(110) InPd$_{2}$Zr surface (No. 225), slab thickness = 9.2 Å / DFT-PBEsol / calculated band gap 0.00 eV [observed: bulk InPd2Zr (Heusler, Fm-3m): band gap 0 eV (a metal, no gap)]
ordered Zr$_{0.5}$Ti$_{0.5}$Si$_{0.5}$Ge$_{0.5}$ (No. 6), neutral point defect V$_{Si}$ (next to 2 Ge, 3 Ti and 4 Zr), pure-element reservoirs, 32-atom supercell / PET-MAD-S 1.6 (machine-learned potential) / defect formation energy 1.97 eV